Computed values

Task: estimate the GGA-PBEsol result for La$_{2}$CaNi$_{2}$ in Cmmm, #65 (remark: without LO-TO splitting).
Answer: ω$_{max}$(Γ) 157 cm-1